Computed values

| Formula | Symmetry | System | Method | Remark | Result | observed |
|---|---|---|---|---|---|---|
| chalcopyrite silver gallium ditelluride | - | point defect Si_Ga | HSE06 | - | (+/0) thermodynamic transition level above the valence band edge 1.27 eV; (+/0) thermodynamic transition level below the conduction band edge 0.00 eV; (0/-) thermodynamic transition level above the valence band edge 1.27 eV; (0/-) thermodynamic transition level below the conduction band edge 0.00 eV | - |
| tetragonal Cu2HgO4 | I41/a | point defect Li_Hg | r2SCAN with HSE06 band edges | further charges may be stable | (+/-) thermodynamic transition level above the valence band edge 0.42 eV; (+/-) thermodynamic transition level below the conduction band edge 1.19 eV | - |
| MgSiO3 | Pbca | O vacancy, site 8c at 0.17 0.2 0.72 | r2SCAN with HSE06 band edges | further charges may be stable | (2+/0) thermodynamic transition level above the valence band edge 3.30 eV; (2+/0) thermodynamic transition level below the conduction band edge 3.46 eV | - |
| orthorhombic As2O6S | P21212 | point defect V_As | r2SCAN+rVV10 with HSE06 band edges | further charges may be stable | (+/0) thermodynamic transition level above the valence band edge 1.15 eV; (+/0) thermodynamic transition level below the conduction band edge 4.64 eV; (0/-) thermodynamic transition level above the valence band edge 1.30 eV; (0/-) thermodynamic transition level below the conduction band edge 4.49 eV; (2-/3-) thermodynamic transition level above the valence band edge 3.04 eV; (2-/3-) thermodynamic transition level below the conduction band edge 2.75 eV | - |
| tetragonal Ba2OTe | P4/nmm | point defect F_O | HSE06 | - | (+/0) thermodynamic transition level above the valence band edge 2.58 eV; (+/0) thermodynamic transition level below the conduction band edge 0.02 eV | - |
| rhombohedral Al4As4CdSe | R3m | point defect Sm_Cd | r2SCAN with HSE06 band edges | further charges may be stable; 4f levels left out | (+/-) thermodynamic transition level above the valence band edge 2.05 eV; (+/-) thermodynamic transition level below the conduction band edge 0.19 eV | - |
| α-gallium sesquioxide | R-3c | point defect Mg_Ga | DD-RSH-CAM | - | (+/0) thermodynamic transition level above the valence band edge 1.72 eV; (+/0) thermodynamic transition level below the conduction band edge 4.16 eV; (0/-) thermodynamic transition level above the valence band edge 1.81 eV; (0/-) thermodynamic transition level below the conduction band edge 4.07 eV | Ga2O3 (β, C2/m): defect level above the valence band 1.05 eV (for Mg, acceptor, peak specific to Mg doping, approximate, PICTS) |
| Y2Se3 | Fddd | N on Se's site, site 32h at 0.12 0.37 0.21 | r2SCAN+rVV10 with HSE06 band edges | further charges may be stable | (0/-) thermodynamic transition level above the valence band edge 0.05 eV; (0/-) thermodynamic transition level below the conduction band edge 2.03 eV | - |